1. BaGaGe in P-6m2: OFR2 (remark: doubtful: it includes the strain energy of another functional's geometry) energy of mixing from BaGa2 and BaGe2 in the P6/mmm structure -82.09 meV/atom